| crystal | system | theory | remark | result |
|---|---|---|---|---|
| amorphous In-Ga-Zn oxide (In:Ga:Zn = 1:3:6) | Zn atom (bonded to 4 O; 2.37 Å from the defect) at an O vacancy (charge 0; the missing O was bonded to 1 Ga and 3 Zn; nearest metals Zn at 1.4 Å, Ga at 1.6 Å, Zn at 2.4 Å, Zn at 2.6 Å and Zn at 3.3 Å) | HSE06 on r2SCAN geometries | such values missed their lab check; a learned potential made the glass; includes a lasting rearrangement of the glass | QCC C_Q for Zn-67 15.3 MHz |
| amorphous oxide of In and Zn in the atomic ratio 1:5 | Zn atom (bonded to 3 O and 1 H; to 4 O without the defect; 1.75 Å from the defect) at interstitial H (charge -1; as H on metal; nearest metals Zn at 1.7 Å, Zn at 1.7 Å, Zn at 1.7 Å, Zn at 3.3 Å and Zn at 3.4 Å) | r²SCAN | such values missed their lab check; a learned potential made the glass; usually not the lowest form at this charge; the sign means little, as η is near 1 | QCC C_Q for Zn-67 -19.2 MHz; quadrupole asymmetry parameter η 0.94 |
| amorphous Ga-Zn oxide (Ga:Zn = 1:5) | Zn atom (bonded to 4 O; 3.73 Å from the defect) at an O vacancy holding two H (charge 0; as two H on metals; the missing O was bonded to 4 Zn; nearest metals Zn at 1.6 Å, Zn at 2.1 Å, Zn at 2.1 Å, Zn at 2.7 Å and Zn at 3.5 Å) | HSE06 on r2SCAN geometries | such values missed their lab check; a learned potential made the glass; includes a lasting rearrangement of the glass; the sign means little, as η is near 1 | QCC C_Q for Zn-67 -25.1 MHz |
| amorphous oxide of Ga and Zn in the atomic ratio 1:2 | Zn atom (bonded to 4 O; 3.60 Å from the defect) at interstitial H (charge +1; as a hydroxyl; nearest metals Ga at 2.2 Å, Ga at 2.4 Å, Zn at 2.5 Å, Zn at 2.7 Å and Zn at 2.9 Å) | r²SCAN | such values missed their lab check; a learned potential made the glass | QCC C_Q for Zn-67 26.8 MHz; quadrupole asymmetry parameter η 0.28 |
| amorphous In-Ga-Zn-O (In:Ga:Zn = 2:1:3) | Zn atom (bonded to 4 O at 1.92 to 2.06 Å), defect-free, quenched sample 4 | LAK on r2SCAN geometries | such values missed their lab check; a learned potential made the glass | QCC C_Q for Zn-67 13.2 MHz |
| amorphous oxide of In and Zn in the atomic ratio 1:2 | Zn atom (neighbours O at 1.94, 2.02, 2.05 and 2.23 Å; H at 1.66 Å; nearest metal In at 2.90 Å; 1.66 Å from the defect) at an O vacancy holding two H (charge 0; as two H on metals; the missing O was bonded to 2 In and 1 Zn; nearest metals Zn at 1.8 Å, In at 1.9 Å, In at 2.4 Å, In at 3.1 Å and Zn at 3.6 Å) | r²SCAN | such values missed their lab check; a learned potential made the glass | QCC C_Q for Zn-67 -8.2 MHz; quadrupole asymmetry parameter η 0.81 |
| low-density non-crystalline InGaZnO4 (mass density 5.53 g/cm³) | Zn atom (bonded to 4 O; 3.60 Å from the defect) at interstitial H (charge -1; as H on metal; nearest metals Ga at 1.5 Å, Ga at 2.7 Å, Ga at 2.8 Å, Ga at 3.2 Å and Zn at 3.3 Å) | LAK on r2SCAN geometries | such values missed their lab check; a learned potential made the glass; usually not the lowest form at this charge; includes a lasting rearrangement of the glass | QCC C_Q for Zn-67 -11.8 MHz |
| amorphous oxide of Ga and Zn in the atomic ratio 1:1 | Zn atom (bonded to 4 O; 3.33 Å from the defect) at an O vacancy holding one H (charge -1; as H on metal; the missing O was bonded to 1 Ga and 3 Zn; nearest metals Zn at 1.7 Å, Ga at 1.7 Å, Zn at 1.8 Å, Zn at 2.1 Å and Zn at 3.7 Å) | HSE06 on r2SCAN geometries | such values missed their lab check; a learned potential made the glass; it may ionize in a larger cell; metals trap two of the electrons | QCC C_Q for Zn-67 -22.0 MHz |
| amorphous In-Zn oxide (In:Zn = 1:3) | Zn atom (bonded to 4 O at 1.85 to 2.19 Å), defect-free, quenched sample 6 | r2SCAN with semicore states | such values missed their lab check; a learned potential made the glass; the sign means little, as η is near 1 | QCC C_Q for Zn-67 -29.2 MHz |
| amorphous In-Ga-Zn-O (In:Ga:Zn = 2:1:2) | Zn atom (bonded to 5 O; 2.79 Å from the defect) at an O vacancy (charge +2; the missing O was bonded to 1 In, 1 Ga and 2 Zn; nearest metals Ga at 2.1 Å, Zn at 2.4 Å, In at 2.6 Å, Zn at 2.8 Å and In at 3.1 Å) | r²SCAN | such values missed their lab check; a learned potential made the glass; includes a lasting rearrangement of the glass | QCC C_Q for Zn-67 25.9 MHz; quadrupole asymmetry parameter η 0.27 |
| amorphous Ga-Zn oxide (Ga:Zn = 2:1) | Zn atom (bonded to 4 O; 3.27 Å from the defect) at an O vacancy (charge +2; the missing O was bonded to 2 Ga and 1 Zn; nearest metals Zn at 1.9 Å, Ga at 1.9 Å, Ga at 3.0 Å, Zn at 3.3 Å and Ga at 3.5 Å) | r²SCAN | such values missed their lab check; a learned potential made the glass | QCC C_Q for Zn-67 25.7 MHz; quadrupole asymmetry parameter η 0.10 |
| amorphous In-Ga-Zn-O (In:Ga:Zn = 1:1:4) | Zn atom (bonded to 4 O; 3.07 Å from the defect) at interstitial H (charge +1; as a hydroxyl; nearest metals Zn at 2.3 Å, Ga at 2.4 Å, Zn at 2.5 Å, Ga at 2.6 Å and Zn at 3.1 Å) | r²SCAN | such values missed their lab check; a learned potential made the glass; includes a lasting rearrangement of the glass | QCC C_Q for Zn-67 -11.0 MHz; quadrupole asymmetry parameter η 0.43 |
| amorphous In-Ga-Zn-O (In:Ga:Zn = 5:1:6) | Zn atom (with a share of the trapped electrons; neighbours O at 2.00, 2.24 and 2.26 Å; H at 1.67 Å; nearest metal Zn at 2.46 Å; 1.67 Å from the defect) at an O vacancy with one H 2.7 Å away (charge -1; as H on metal; the missing O was bonded to 1 In and 3 Zn; the metals nearest to the vacant site are Zn at 1.6 Å, Zn at 1.8 Å, In at 2.0 Å, Zn at 2.2 Å and Zn at 3.1 Å) | HSE06 on r2SCAN geometries | such values missed their lab check; a learned potential made the glass; it may ionize in a larger cell; metals trap two of the electrons, and in HSE06 such forms are almost never as stable as charge +1 | QCC C_Q for Zn-67 10.4 MHz; quadrupole asymmetry parameter η 0.61 |